Computed values

Compound, Space group, System, Theory, Result
GaSbO₄, #65, -, r²SCAN+U, "four-phonon contribution to the total scattering rate of heat-carrying phonons at 300 K (BTE, r2SCAN+U) 4.0 %"
BaY₂CoO₅, #14, temperature: 300, r²SCAN+U, "four-phonon contribution to the total scattering rate of heat-carrying phonons at 300 K (BTE, r2SCAN+U) 6.7 %; r2SCAN+U BTE phonon MFP at 50% thermal conductivity accumulation at 300 K 26.0 nm"